Calculated properties

In4Al2As3Sb3 (P3m1) / DFT (PBEsol) / heat of formation: -0.11 eV atom⁻¹
Zn2BC2 (No. 139) / r2SCAN meta-GGA / heat of formation: 0.62 eV atom⁻¹